DFT results

* Sn₂Zn₂SrLa (space group P3̄m1): PBEsol density of states N(E) averaged over approximately E_F ± 0.2 eV 0.384 states/eV per atom
* Al₂O (space group I4₁/amd): LDA density of states N(E) averaged over approximately E_F ± 0.2 eV 0.046 states/eV per atom
* Hg2CuTi-type CoMn₂Ge, +3.6% uniaxial strain along [110], other dimensions held: PBEsol (remark: doubtful) density of states N(E) averaged over approximately E_F ± 0.2 eV 0.840 states/eV per atom, average Fermi velocity 1.232 10⁵ m/s, spin polarization near the Fermi level 95.28 %, maximum site-projected spin moment 2.729 μB, strain energy per atom 15.84 meV per atom, uniaxial stress (+ tensile, − compressive) 12.01 GPa
* Au (space group Fm3̄m), -0.75% biaxial strain in the (111) plane: rSCAN density of states N(E) averaged over approximately E_F ± 0.2 eV 0.270 states/eV per atom, average Fermi velocity 14.30 10⁵ m/s, average in-plane stress (tensile positive) -0.826 GPa